Computed values

With HSEsol, we obtain for a substitutional Cl impurity at the S site in a sheet of molybdenum disulfide (MoS₂) (x_Cl = 7.14%) (remark: doubtful) a workfunction of 4.4 eV.

Calculations on HfPtGe₂ in Pmn2₁, No. 31 with r²SCAN yield an E_f of -0.5 eV atom⁻¹.

Calculations on the (11-20) face of cesium hexafluoroarsenate (CsAsF₆) in R-3, No. 148 (7.4 Å thin film) with PBEsol yield an IP of 9.2 eV.

Calculations on a neutral Al vacancy (site 1 of 2) in InAlAs₂ in R3m, No. 160 (32-atom supercell, elemental reference states) with LAK (remark: doubtful: it includes the strain energy of another functional's geometry) yield an energy of formation of 4.1 eV.

Calculations on the (11-20) face of PtNiAl₃ in P3m1, No. 156 (4.1 Å thin film) with WC yield a workfunction of 4.6 eV.

With PBE, we obtain for the (0001) face of α-zirconium in P6₃/mmc, No. 194 (15.5 Å thin film) a workfunction of 4.2 eV. Measurements on Zr (P63/mmc) find a work function of 4.05 eV (thermionic).

With PBEsol, we obtain for the (100) face of FeCoNi in I4mm, No. 107 (4.9 Å thin film) an average nearest-neighbor distance ⟨dNN⟩ of 2.346 angstrom, a film thickness measured between the outermost atomic centers of 3.530 angstrom and a shortest interatomic distance d_min of 2.262 angstrom.

Calculations on HgPbS₂ in P4/mmm, No. 123 with PBEsol yield a crystallographic density Dx of 8.528 g cm⁻³, an average nearest-neighbor distance ⟨dNN⟩ of 2.832 angstrom, an average distance between Pb and its 6 nearest neighbours of 2.843 angstrom and an average distance between Hg and its 6 nearest neighbours of 2.843 angstrom.

With PBE, we obtain for a thin film exposing the (001) face of chromium (Cr) (approximately 10 Å thick, with Ni on the outermost Cr sites) (remark: doubtful) a spin polarisation near the Fermi level of 24.88 %.

With MEAM (force field), we obtain for the (10-10) surface of MgAl in R-3m (7.0 Å film) a surface formation energy of 0.7 J/m².

With PBE+D3(BJ), we obtain for a sheet of MgP2TiS6 in C2 (1 layer) (remark: not the ground state; doubtful) a workfunction of 4.4 eV.

With PBEsol, we obtain for the (0001) face of C40 HfSn₂ (7.6 Å thin film) an electronic DOS in a window of about ±0.2 eV centered on the Fermi energy of 0.829 states/eV per atom.

Calculations on the (11-20) face of CdZnSeTe in P3m1, No. 156 (6.4 Å thin film) with HSE06@PBE yield an IP of 6.1 eV.

Calculations on the (11-20) face of NiHg₂CdPb₂ in R-3m, No. 166 (7.0 Å thin film) with PBE yield a workfunction of 3.6 eV.

With PBE, we obtain for the (11-20) face of NiAs-type zirconium monotelluride (5.6 Å thin film) a workfunction of 3.7 eV.

With PBEsol, we obtain for In₆P₃SbAs₂ in P31m, No. 157 an E_f of -0.2 eV atom⁻¹.

Calculations on TiNbRu2 in P4/mmm with PBEsol yield an electronic DOS in a window of about ±0.2 eV centered on the Fermi energy of 0.799 states/eV per atom and an avg. Fermi velocity vF of 3.314 10⁵ m/s.

With PET-OMat-S (machine-learned potential), we obtain for CuAgAl₂S₄ in I-4, No. 82 an E_f of -0.8 eV atom⁻¹.

Calculations on the (110) surface of β-Y2Si2O7 in C2/m (16.3 Å film) with vdW-DF-cx yield an IP of 6.2 eV.

Calculations on the (100) face of MnP-type ruthenium monophosphide (11.0 Å thin film) with r²SCAN (remark: doubtful: it includes the strain energy of another functional's geometry) yield a surface formation energy of 2.3 J/m².

With r²SCAN, we obtain for a thin film exposing the (110) face of HfSnS₄ (approximately 8 Å thick, {100} in cubic notation, with tellurium replacing the outermost sulfur) an IP of 5.8 eV.

Calculations on Zn₂Hg₂S₃Se in Pmm2, No. 25 with r²SCAN yield a bulk modulus of 65 GPa.

Calculations on a neutral In vacancy (site 1 of 4) in In₄Se₃S in P3m1, No. 156 (simulation box of 32 atoms) with PBE+D3(BJ) (remark: doubtful: the moment doesn't fit the electron count, so bands are partly filled on this k-mesh) yield a net spin magnetisation per cell of 0.505 μB and a largest single-site spin moment (m_max) of 0.036 μB.

With PBEsol, we obtain for Sn3CGe2 in P3m1 a volume of 24 Å3/atom.